Computed values

* BaTiO3 (barium titanate) (P4mm), tetragonal perovskite, [101] uniaxial tensile stress, remaining stresses relaxed to zero: r²SCAN (remark: in r2SCAN the structure is unstable, or nearly so, even before it's strained) d_min(Ti–O) at peak stress (neighbor pairs of the unstrained lattice) 1.79 Å, length of the longest original Ti–O bond at the stress maximum 2.64 Å, d_min(Ba–O) at peak stress (neighbor pairs of the unstrained lattice) 2.76 Å, length of the longest original Ba–O bond at the stress maximum 3.07 Å